Computed values

compound	space group	system	functional	remark	result
Si(100)-(2×1) with the dangling bond of each dimer atom saturated by H	-	band of the antisymmetric Mo-O stretch of O bonded to Mo (one mode per cell) at the reacting site after the step Si-H* + MoO2Cl2 → Si-MoO2Cl* + HCl, supercell cross-section 1.2 nm²	PBEsol	not checked against measurements; another conformer than in r2SCAN+rVV10; the product may have lower forms; rough, from few k-points	infrared intensity (per cell, summed over both in-plane directions) 240 km/mol
elementary step CH2CCHNH2* → CH2CCHNH* + H* on the Al/Cu-terminated θ-CuAl2(101) surface	-	-	rev-vdW-DF2	this method missed its lab check	activation barrier from the adsorbed reactant 0.82 eV; energy of the transition state relative to the gas-phase reactant -1.38 eV
beta-silicon nitride	P63/m	Pd_Si, charge +1, spin 1/2, about Cs symmetry, nucleus: N with 2 Si at 1.75 Å and 1 Pd at 1.98 Å, 1.98 Å from the atom with the most spin	HSE06	-	principal ¹⁴N hyperfine value (smallest in size) -4.42 MHz; principal ¹⁴N hyperfine value (middle in size) -7.76 MHz; principal ¹⁴N hyperfine value (largest in size) 19.7 MHz; core-polarization part of the isotropic ¹⁴N hyperfine coupling -7.27 MHz
the product complex of the gas-phase protolysis WH3(O)F + H2 → WH4(O) + HF	-	singlet	r²SCAN-D4//ωB97X-D3(BJ)	not checked against measurements	enthalpy at 298 K relative to the separated reactants 137.7 kJ/mol
wurtzite GaN	P63mc	Ca on Ga's site next to Fe on Ga's site, charge -1, spin 5/2, about Cs symmetry, nucleus: Ga with 4 N at 1.94 to 1.95 Å, 3.15 Å from the atom with the most spin, mean of 2 alike	DD-PBE0 on HSE06 geometries	-	quadrupole coupling eQVzz/h of ⁶⁹Ga -1.50 MHz; net spin on the atom (in its Voronoi cell) 0.009 electrons
pristine Co(0001)	-	band of the bend of NH bonded to C and two Co (the 3rd highest in wavenumber of 3 such; one mode per cell) at the reacting site after the step aniline → NHPh* + H* (aniline dissociates at a bond to H), supercell cross-section 0.8 nm²	PBEsol	not checked against measurements; the product may have lower forms	infrared intensity (per cell, field normal to the surface) 8.1 km/mol
pristine Al(100)	-	one impact of a neutral 25 eV Ar atom, normal incidence, impact line 1.06 Å from one top Al atom and 1.96 Å from another top Al atom, slab at 0 K	r²SCAN molecular dynamics	one trajectory, not a mean	greatest depth of the Ar (below the host's highest atom, negative above it) 0.73 Å; closest approach of the projectile to any Al atom 1.66 Å; greatest recoil energy of any of the slab's Al atoms 8.47 eV
zinc	P63/mmc	(11-20) facet, 15.7 Å thick slab, stepped cleavage, 4.52 × 9.84 Å surface cell, Zn atom 0.16 Å below the topmost atom	r2SCAN	may depend on the slab's thickness	Bader charge 0.04 e; shortest Zn-Zn distance 2.552 Å
a (001) superlattice of rock-salt MgO and BeO	-	2 and 1 cation planes in turn, stress-free, space group Cm	r²SCAN+rVV10	not checked against measurements; the rock-salt cell is probably only metastable; functionals give different forms of the rock-salt cell	effective coordination number of Be 3; largest displacement of Be from its ideal site 0.87 Å; largest displacement of O from its ideal site 0.27 Å
CuPd	Pm-3m	in tension along [100], other stresses relaxed	r2SCAN	past the first instability in r2SCAN	transverse strain (perpendicular to the load and to [010], at 7.5% tensile strain) -3.3 %; transverse strain (perpendicular to the load and to [010], at 8.8% tensile strain) -3.9 %; transverse strain (perpendicular to the load and to [010], at 10% tensile strain) -4.4 %
(CH3)3CNH2* → CH3C(CH2)(CH3)NH2* + H* on Ru(0001) at a TMM precoverage of 2.9 nm⁻²	-	1.02 nm² cell, tmm: trimethylenemethane	harmonic transition-state theory on rev-vdW-DF2	this method missed its lab check on clean surfaces' barriers; may be too fast, as any rise to the separated fragments isn't counted	log10 of the forward rate constant in s⁻¹ (200 °C) 1.2; log10 of the forward rate constant in s⁻¹ (300 °C) 2.8; log10 of the forward rate constant in s⁻¹ (400 °C) 3.9; log10 of the reaction probability per collision from the gas (300 °C, if the layer doesn't block it) -10.4
nitrogen diffusion toward the stepped Rh(211) surface from below	-	subsurface (up to 2.15 Å deep) → surface, most stable site of each, for the weakest-bound N at 9.9 atoms/nm² (7/cell), others still adsorbed	BEEF-vdW + harmonic transition-state theory on rescaled rev-vdW-DF2 geometries and vibrations	not checked against measurements; a whole plane shifted sideways, so it may depend on the slab's size	log10 of the rate constant in s⁻¹ (200 °C) 5.7; log10 of the rate constant in s⁻¹ (300 °C) 7.0; log10 of the rate constant in s⁻¹ (400 °C) 7.9
4H-silicon carbide	-	Cl_C–Ga_Si, 4H polytype, charge -1, spin 1/2, on the hexagonal site of C and the hexagonal site of Si, about C1 symmetry, nucleus: Ga with 3 C at 1.93 to 1.94 Å and 1 Cl at 2.32 Å, part of the defect, 3.83 Å from the atom with the most spin	r²SCAN on HSE06 geometries	the isotropic part lacks core polarization; in a test radical the isotropic part was over 25% off the all-electron value	isotropic ⁶⁹Ga hyperfine coupling a -0.35 MHz; axial ⁶⁹Ga hyperfine coupling b (A∥ = a + 2b) 0.07 MHz
a free-standing (101) film of 6 cation layers cut from tetragonal (P42/nmc) HfO2	-	indexed on a 3.6 × 3.6 × 5.2 Å cell, with 2 H2O taken up on each face, doped with 1 La for Hf and 1 interstitial H per 45 Å² cell, dopants in the second cation layer at the face with the lower vacuum level before doping	PBEsol on r²SCAN+rVV10 geometries	not checked against measurements; the doped film is only metastable	solution energy (taking up hexagonal La2O3 and H2O and giving off monoclinic HfO2) -0.060 eV per La
AlF2I on Al-terminated NiAl(100)	-	-	rev-vdW-DF2	this method missed its lab check	adsorption energy (negative if bound) -2.90 eV; formation energy (against Al(s), HF(g), HI(g) and H2(g)) -6.28 eV
tetragonal (P42/nmc) ZrO2 with Al on 6.25% of the cation sites and Cl on 3.12% of the anion sites	-	stress-free, one quasi-random Zr30Al2O62Cl2 cell	HSE06	not checked against measurements; the tetragonal cell is distorted, and is tetragonal only on average	calculated band gap (counting any defect levels) 5.65 eV
amorphous phase of In-Ga-Zn-O with 3:1:1 cation stoichiometry	-	O atom (bonded to 2 In, 1 Ga and 1 Zn; 2.53 Å from the defect) at an O vacancy holding one H (charge -1; as H on metal; the missing O was bonded to 2 In and 2 Zn; nearest metals Zn at 1.7 Å, In at 1.9 Å, Zn at 2.2 Å, In at 2.4 Å and Zn at 3.3 Å)	r2SCAN	not checked against measurements; a learned potential made the glass; it may ionize in a larger cell; metals trap two of the electrons, and in HSE06 such forms are almost never as stable as charge +1; without the cell's charged background, about 0.2 eV higher per unit of positive charge; with the core hole its sign may differ	initial-state O 1s binding-energy shift (relative to its element's mean in the defect-free film) 0.22 eV; initial-state O 1s binding-energy shift (relative to the same atom without the defect) -0.26 eV
bare zinc-blende ZnS(110)	-	O atom (bonded to C, and to Zn of the surface; accepting an H bond from O) of intact adsorbed acetylacetone (enol), θ = 0.82 nm⁻²	HSE06 ΔSCF on r²SCAN+rVV10 geometries	its lab check passed, but had no case like this; less sure, as electrons probably drifted into a level that the hole pulls down	core-level O 1s binding energy (from the vacuum level of the adsorbate-free surface, calibrated to one measured line) 537.71 eV
adsorbed copper cluster of 5 atoms on clean monoclinic WO3(001)	-	no reaction with the surface	PBEsol	the same calculation in r2SCAN+rVV10 missed its lab check; the flat form isn't level	energy of the heaped or upright form less the flat-lying form -0.25 eV
elementary step *SiClI → *SiCl + *I on the Ni/Si-terminated (010) facet of NiSi in the cell setting with b < a < c	-	-	optB88-vdW//rev-vdW-DF2	the same calculation in rev-vdW-DF2 missed its lab check	activation barrier from the adsorbed reactant 0.23 eV
F-modified MgO(100) (O → 2 F, 2.8 per nm²), initially bare	-	recoil ejection of MgF from the surface, kick along the outward normal to the group MgF as a whole with ligands that it shared with its neighbours, which has 3 Mg-F and 1 F-Mg bonds to the surface and whose Mg is outermost, 1.41 nm² cell at 0 K	r²SCAN molecular dynamics	not checked against measurements; it probably comes clear as an ion, and the cost of making it neutral is counted; the threshold for a recoil of one of its atoms alone could be quite different	threshold recoil energy 15.3 eV; ratio of the threshold recoil energy to the frozen-atom removal energy 1.39
zinc blende GaN co-doped with 12.5% Zn and 12.5% Ge on the cation sites	-	zero external stress, random alloy modelled by one Ga36Zn6Ge6N48 SQS	r²SCAN+rVV10	-	effective coordination number of N 3.9; mean bond length of N 1.939 Å
pristine surface of amorphous Al2O3	-	Cl atom (bonded to Zr; 1.7 Å above the adsorbate-free surface's top heavy atom) of intact adsorbed ZrCl4, θ = 0.90 nm⁻²	r²SCAN+rVV10	one small patch, and a learned potential made the glass; at best metastable, as a reacted form is lower	bond length Cl-Zr 2.37 Å
monoclinic hafnium oxide	P21/c	Si_Hf–Zr_Hf, defect charge +1, electron spin 1/2, point symmetry ~C1	PBEsol on HSE06 geometries	-	net spin on all the Hf atoms -0.01 electrons; net spin on all the O atoms 1.01 electrons; net spin on all the Si atoms -0.01 electrons; net spin on all the Zr atoms 0.00 electrons
Al3Ni2	P-3m1	off-center substitutional F at the Al site, aluminum site, Wyckoff 1a	r2SCAN	not checked against measurements; a lower pair with a displaced host atom isn't counted; only metastable, as the same atoms are lower as a pair	formation energy relative to that of F's most stable site (extreme Ni-rich limit, where a native defect costs no energy) 2.89 eV
zinc-blende SiGe	F-43m	Zn on Si's site, an ordered alloy, charge -1, spin 1/2, about Cs symmetry, nucleus: Zn with 4 Ge at 2.38 to 2.50 Å, part of the defect, 2.5 Å from the atom with the most spin	r²SCAN on HSE06 geometries	probably depends on the cell's size	quadrupole coupling eQVzz/h of ⁶⁷Zn 21.7 MHz; net spin on the atom (in its Voronoi cell) 0.075 electrons
NH2 on the clean TiO2-terminated tetragonal SrTiO3(001) surface	-	non-dissociative adsorption, θ = 0.83 nm⁻²	r²SCAN+rVV10	the real surface's reconstruction is left out	deformation energy of the surface 0.21 eV; deformation energy of the adsorbate 0.04 eV; interaction energy of the deformed adsorbate and surface -1.45 eV; nonlocal dispersion term of the adsorption energy -0.12 eV; zero-point energy change on adsorption 0.15 eV; highest harmonic wavenumber of the adsorbate 3585 cm-1
monoclinic ZrO2	P21/c	Mo on Zr's site, in its lowest form at each charge	r2SCAN	the supercell may bias an open shell's anisotropy; not checked against measurements	lowest principal value of the elastic dipole (positive if it expands the crystal) (charge +1, Fermi level at the valence band top) -10.0 eV; middle principal value of the elastic dipole (positive if it expands the crystal) (charge +1, Fermi level at the valence band top) -5.8 eV; highest principal value of the elastic dipole (positive if it expands the crystal) (charge +1, Fermi level at the valence band top) -3.2 eV
oxygen-vacancy–sulfur complex near the interface of an amorphous Al2O3 film on amorphous InGaZnO4	-	d_int = 0.6 Å (in a-Al2O3, from interface #1)	TASK	one site in one model; a metastable level in HSE06; the glass itself may hold the carrier; includes a wider rearrangement of the stack; the same calculation in HSE06 missed its lab check	transition level above valence band of amorphous InGaZnO4 (+1/0) 0.48 eV
C	Fd-3m	Fe on C's site, charge 0, atom: C with 3 C at 1.51 Å and 1 Fe at 1.74 Å, 1.7 Å from the defect	PBEsol ΔSCF on r²SCAN geometries	such values missed their lab check; one k-point can split like atoms by about 0.3 eV	core-level C 1s binding-energy shift (relative to the perfect crystal) -1.24 eV
amorphous InGaZnO4 surface model (OH coverage = 6.9 nm⁻²)	-	band of the Ga-O stretch of O bonded to Ga, In and Zn (mixed with the Zn-O stretch of O bonded to two Ga and two Zn; one mode per cell) at the reacting site after the step O-H* + ZnEt2 → O-ZnEt* + C2H6, supercell cross-section 1.2 nm²	PBEsol	one small patch, and a learned potential made the glass; the product may have lower forms	mean length of the stretching bonds 1.902 Å
a-Si2N2O carrying 1.7 NH2, 3.4 OH and 3.4 NH groups per square nanometre	-	F atom (bonded to C; one of 6 alike) of intact adsorbed hexafluoroacetylacetone (enol), θ = 0.85 nm⁻²	r²SCAN on r²SCAN+rVV10 geometries	one small patch, and a learned potential made the glass; the surface is metastable, as it has a lower form; at best metastable, as a reacted form is lower	Bader charge of F (ground state) -0.66 e; Bader charge of F (with the core hole, counting its charge) 0.07 e; adsorbate's gain of Bader electrons with the core hole (which overstates the charge transfer) 0.11; range of the initial-state F 1s shifts over the like atoms (highest less lowest) 0.22 eV